First-principles data

Q: What does r2SCAN+rVV10 give for VSnS2Se2 (P3m1) (-0.8% biaxial strain in the (0001) plane)?
A: The density of states within about 0.2 eV of the Fermi level is 0.345 states/eV per atom, the spin polarisation near the Fermi level is 73.58 % and the largest spin moment on one atom is 1.369 μB.

Q: What does MS2 give for VFeB (P$\bar{6}$2m)?
A: The density of states within about 0.2 eV of the Fermi level is 0.503 states/eV per atom and the spin polarisation near the Fermi level is 63.56 %.